crystal, space group, functional, electron effective mass [m_e]
BaMnCl6, "C2/c, monoclinic", r²SCAN+U+rVV10, 1.60
Ba2AlRuO6, "Fm-3m, cubic", DFT (r2SCAN), 1.10
NaTlReBr6, "P-31c, trigonal", r²SCAN+rVV10, 5.20
Sm5DyN6, "C2/m, monoclinic", DFT (r2SCAN), 0.15
MnGeF6, "P2_1/c, monoclinic", r²SCAN+U, 0.61
EuAsO2Cl, "P2_1/m, monoclinic", DFT (r2SCAN), 0.99
AgHfVO5, "C2/c, monoclinic", DFT (r2SCAN), 1.60
RbPtO2, "Cmcm, orthorhombic", DFT (r2SCAN), 16.00
Ba2GaTaO6, "Fm-3m, cubic", DFT (r2SCAN), 1.60
Cs5NaAs2, "P6_3/mmc, hexagonal", r²SCAN+rVV10, 0.26
CuScS2, "Pnma, orthorhombic", DFT (r2SCAN), 1.10
TlPaCl5, "C2/c, monoclinic", r²SCAN+rVV10, 30.00
Rb3Tm2BiTe6, C2/m, r²SCAN+rVV10, 0.91
RbTmBeS3, "Cmcm, orthorhombic", DFT (r2SCAN), 0.62
Tl2Ni(SO4)2·6H2O, P21/c, r²SCAN+U, 7.00
EuGaTeO6, "P-31c, trigonal", DFT (r2SCAN), 13.00
SbAsTe3, "Pnma, orthorhombic", r²SCAN+rVV10, 0.25
Sr6GeO8, Fm-3m, DFT (r2SCAN), 0.41
RbAg2AsSe4, "I222, orthorhombic", r²SCAN+rVV10, 0.70
caesium hexachloroantimonate (CsSbCl6), "C2/c, monoclinic", r²SCAN+rVV10, 2.50
potassium metastannate (K2SnO3), "Pnma, orthorhombic", DFT (r2SCAN), 0.45
Tl3CrSb2Se6, "C2/m, monoclinic", r²SCAN+rVV10, 0.39
AlPSe4, "I222, orthorhombic", r²SCAN+rVV10, 0.74
KAgCrO4, "P2_1/m, monoclinic", DFT (r2SCAN), 3.60
CsNaSiH6, P312, DFT (r2SCAN), 0.47
In3AsSe3, "Cm, monoclinic", r²SCAN+rVV10, 0.11
BiCrHfO6, P42nm, r²SCAN+U, 1.10
LiPd(IO3)4, "P-1, triclinic", r²SCAN+rVV10, 4.10
C10H17BN4O5, "P2_1, monoclinic", r²SCAN+rVV10, 18.00
LaScIrO6, "P-31c, trigonal", DFT (r2SCAN), 6.10
Ag3Bi3GeS8, R-3m, DFT (r2SCAN), 0.81
Rb2VIBr5, "Imm2, orthorhombic", r²SCAN+U+rVV10, 1.70